{"compound": "Zr-Ti-Ga compound ZrTi2Ga4", "space_group": "I4/mmm, No. 139", "method": "DFT (r2SCAN)", "reflectance dip wavelength [nm]": 560, "dip reflectivity R_dip [%]": 44}
{"compound": "rhenium germanide (ReGe2)", "space_group": "C2/m, No. 12", "method": "DFT (r2SCAN)", "reflectance dip wavelength [nm]": 560, "dip reflectivity R_dip [%]": 40}
{"compound": "Sr3Zn4Ga4", "space_group": "Immm", "method": "DFT (r2SCAN)", "reflectance dip wavelength [nm]": 430, "dip reflectivity R_dip [%]": 43}
{"compound": "BaZn2Al4", "space_group": "Cmmm", "method": "DFT (r2SCAN)", "reflectance dip wavelength [nm]": 480, "dip reflectivity R_dip [%]": 67}
{"compound": "3R-tantalum carbosulfide", "method": "r2SCAN+rVV10", "reflectance dip wavelength [nm]": 630, "dip reflectivity R_dip [%]": 22}
{"compound": "lead yttrium oxide (PbY2O2)", "space_group": "I4/mmm, No. 139", "method": "DFT (r2SCAN)", "reflectance dip wavelength [nm]": 520, "dip reflectivity R_dip [%]": 10}
{"compound": "V-Ga-Al compound VGa2Al", "space_group": "I-4m2, No. 119", "method": "DFT (r2SCAN)", "reflectance dip wavelength [nm]": 400, "dip reflectivity R_dip [%]": 48}
{"compound": "Zr-Co-In compound Zr4Co3In16", "space_group": "P4/mmm, No. 123", "method": "DFT (r2SCAN)", "reflectance dip wavelength [nm]": 560, "dip reflectivity R_dip [%]": 52}
{"compound": "HfRhPtZn", "space_group": "F-43m", "method": "DFT (r2SCAN)", "reflectance dip wavelength [nm]": 530, "dip reflectivity R_dip [%]": 33}
{"compound": "Mg2PtZn3", "space_group": "R-3m", "method": "DFT (r2SCAN)", "reflectance dip wavelength [nm]": 480, "dip reflectivity R_dip [%]": 58}
{"compound": "titanium platinum oxide (Ti5Pt3O)", "space_group": "P6_3/mcm, No. 193", "method": "DFT (r2SCAN)", "reflectance dip wavelength [nm]": 520, "dip reflectivity R_dip [%]": 48}
{"compound": "Ba-Pt-Cu-Sn compound Ba2Pt3CuSn4", "space_group": "P-4m2, No. 115", "method": "DFT (r2SCAN)", "reflectance dip wavelength [nm]": 740, "dip reflectivity R_dip [%]": 59}